Computed values

| Formula | Theory | Remark | Result |
|---|---|---|---|
| *SiHCl₃ → *SiHCl₂ + *Cl on CoSi₂(111) (Si-terminated) | harmonic transition-state theory on RPBE//rev-vdW-DF2 | - | log10 of the backward rate constant in s⁻¹ (300 °C, per site at unit coverages) -1.8; log10 of the reaction probability per collision from the gas (300 °C) -17.5 |
| surface reaction MoO₂I₂(ads) + AlH₂(ads) → AlH₂I(ads) + MoO₂I(ads) on Mo(110) | harmonic transition-state theory on optB88-vdW//rev-vdW-DF2 | the same calculation in rev-vdW-DF2 missed its lab check on barriers; a bond is so stretched that an adsorbate may be little more than its pieces; no saddle, and the path may rise further | log10 of the backward rate constant in s⁻¹ (300 °C, per site at unit coverages) 0.7 |
| SiFI₂* → SiI₂* + F* on the Si-terminated tetragonal MoSi₂(112) surface | harmonic transition-state theory on RPBE//rev-vdW-DF2 | a pose with a barely broken bond is lower; only an estimate, as no saddle converged | log10 of the backward rate constant in s⁻¹ (300 °C, per site at unit coverages) 4.8 |
| the reaction cyclo[C(CH2CH3)(SiCl2)CHCHCHCH]* → cyclo[C(CH2CH3)(SiCl)CHCHCHCH]* + Cl* on Ni/Si-terminated NiSi(111) | harmonic transition-state theory on RPBE//rev-vdW-DF2 | the surface itself rearranges; the saddle has no imaginary mode on a rigid slab; the barrier may be too low, as DFT didn't follow the whole path | log10 of the backward rate constant in s⁻¹ (300 °C, per site at unit coverages) 5.8 |